Magnéli phase V7O13; r2SCAN+U; bulk modulus: 208 GPa
hexagonal InZr3N2 (space group P63/mmc), gap: HSE06; r2SCAN, with independent particles; thickness for an optical density of 3 at 193 nm: 56 nm; film's refractive index n at 193 nm: 2.01; film's extinction coefficient k at 193 nm: 1.88
tetragonal ScHfN2 (space group I41/amd); DFT (r2SCAN); least plasma energy over polarisations: 6.49 eV; ratio of the second-greatest to the greatest of the three principal plasma energies: 1; share of sunlight that a flat surface absorbs: 24 %; transmittance of daylight through a film 10 nm thick: 90 %; plasmonic quality −ε1/ε2 at 633 nm: 6.90; reflectance at 633 nm: 90 %
orthorhombic La2ZrO5 (space group Pnma); DFT (r2SCAN); energy of formation: -3.71 eV per atom